Computed values

Compound & Symmetry & Functional & Remark & ΔHf [eV per atom] & experiment \\
\hline
P2Re & No. 194 & vdW-DF-C09 & doubtful: it includes the strain energy of another functional's geometry & 0.23 & - \\
InP3 & No. 166 & DFT (PBEsol) & - & -0.10 & - \\
ordered In0.5Al0.5N & No. 156 & PET-OMat-S (machine-learned potential) & - & -0.59 & - \\
Mo3Ta & No. 65 & rev-vdW-DF2 & - & -0.08 & - \\
AlP3N4 & P-43m & DFT (PBEsol) & - & 0.47 & - \\
PbSe3Ti & No. 99 & rSCAN & doubtful: it includes the strain energy of another functional's geometry & -0.87 & - \\
CHfNTa & No. 123 & PET-OMAD-S (machine-learned potential) & - & -1.28 & - \\
Al3NP2 & No. 156 & SevenNet-0 (machine-learned potential) & - & -0.63 & - \\
inverse perovskite CInTi3 & - & DFT (LDA) & - & -0.66 & - \\
CdZn2S3 & I-4m2 & revPBE & doubtful: it includes the strain energy of another functional's geometry & -0.69 & - \\
Al4Sb3As & P-43m & revPBE+D3(BJ) & doubtful: it includes the strain energy of another functional's geometry & -0.09 & - \\
AlInN3Sc & No. 156 & DFT (PBE) & - & -0.87 & - \\
RuSi & No. 194 & DFT (r2SCAN) & - & -0.40 & RuSi (phase not stated): formation enthalpy = -15.9 kcal/mol, or -0.345 eV/atom (298 K) \\
ZrHfCN & P4/mmm & DFT (r2SCAN) & - & -1.56 & - \\
ordered Cd0.5Zn0.5Se & No. 156 & DFT (PBEsol) & - & -0.58 & - \\
MoSe4Sr & No. 88 & DFT (PBEsol) & - & -0.70 & - \\